Simulation summary

Calculations on LiTaO3 (lithium tantalate) (R3c) (LiNbO3-type, uniaxial tension along [10-11], other stress components relaxed) with DFT-r2SCAN (remark: not checked against measurements; approximate; only a few wavevectors were tested) yield a tensile engineering strain at first instability of 9.9 %.